DFT results

Measurements on NbS2 (phase not stated) find a density of 4.4 g/cm³.
Q: What does rev-vdW-DF2 give for niobium(IV) sulfide (NbS₂) in #166?
A: The density is 4.43 g/cm³, the energy above competing phases is 46 meV/atom and the states at Fermi level is 0.61 per eV per atom.

Q: What does r2SCAN+rVV10 give for Ta(BO3)(TeO3) in P31c?
A: The density is 6.07 g/cm³ and the cohesive energy is 6.11 eV/atom.

As measured, SrCrO4 (P21/c) has a density of 3.9 g/cm³.
Q: What does DFT (r2SCAN) give for scheelite-type strontium chromate(VI)?
A: The density is 4.08 g/cm³ and the cohesive energy is 5.31 eV/atom.

Q: What does DFT (r2SCAN) give for RuScGe in #189?
A: The density is 7.51 g/cm³, the energy above competing phases is -119 meV/atom, the cohesive energy is 5.58 eV/atom and the states at Fermi level is 0.28 per eV per atom.

Q: What does DFT (r2SCAN) give for InBeCl₂ in #115?
A: The density is 3.31 g/cm³, the energy above competing phases is 101 meV/atom, the cohesive energy is 3.34 eV/atom and the states at Fermi level is 0.17 per eV per atom.

Q: What does DFT (r2SCAN) give for Al₂Co₄O₉ in #165?
A: The density is 5.66 g/cm³, the energy above competing phases is 33 meV/atom and the cohesive energy is 5.40 eV/atom.

Q: What does DFT (r2SCAN) give for In₂CdBiO₆ in #146?
A: The density is 7.87 g/cm³, the energy above competing phases is 66 meV/atom, the cohesive energy is 3.95 eV/atom and the states at Fermi level is 0.25 per eV per atom.

Task: estimate the DFT (r2SCAN) result for Al₃VB₈ in #191.
Answer: density 3.65 g/cm³, energy above competing phases 33 meV/atom, cohesive energy 5.61 eV/atom and states at Fermi level 0.17 per eV per atom